First-principles data

UMoB4 in Cmmm, Ta substituting for U, 1 in 4
functional: GGA-PBEsol
average DOS within approximately ±0.4 eV of the Fermi level: 0.679 states/eV per atom
largest on-site spin moment: 0.000 Bohr magnetons

IrRh2Ni5 in I4/mmm, #139
functional: r2SCAN meta-GGA
average DOS within approximately ±0.4 eV of the Fermi level: 1.208 states/eV per atom
spin polarization around the Fermi energy: -42.62 %
largest on-site spin moment: 0.960 Bohr magnetons